Q: What does PBEsol give for Si: the Si(001) surface with 1 Ge, 1 P and 3 H added, structure 8e1bbb?
A: The ΔE vs. initial structure is -1.59 eV.